Compound; Space group; System; Functional; Remark; Result
CdInPS; #160; C-on-P substitution, at the allowed chemical potentials that minimize its formation energy; r2SCAN+rVV10 with HSE06 band edges; -; "formation energy E_f of the defect with charge 0 for a Fermi level at the top of the valence band 3.37 eV; formation energy E_f of the defect with charge -1 for a Fermi level at the top of the valence band 3.43 eV"
zinc cyanamide; #122; Si-on-N substitution, μ_i fixed by the host's decomposition phases; r2SCAN with HSE06 band edges; further charges may be stable; "formation energy E_f of the defect with charge +3 for a Fermi level at the top of the valence band 1.86 eV; formation energy E_f of the defect with charge +2 for a Fermi level at the top of the valence band 3.50 eV; formation energy E_f of the defect with charge +1 for a Fermi level at the top of the valence band 4.79 eV; formation energy E_f of the defect with charge 0 for a Fermi level at the top of the valence band 6.65 eV; formation energy E_f of the defect with charge -1 for a Fermi level at the top of the valence band 9.61 eV"
columbite-type zinc metavanadate; -; interstitial O, at the allowed chemical potentials that minimize its formation energy; r2SCAN with HSE06 band edges; further charges may be stable; defect formation enthalpy with the Fermi energy at midgap 3.45 eV
ordered CuIn0.5Al0.5Te2; #121; In-site vacancy, at the allowed chemical potentials that minimize its formation energy; r2SCAN+rVV10 with HSE06 band edges; further charges may be stable; defect formation enthalpy with the Fermi energy at midgap 1.49 eV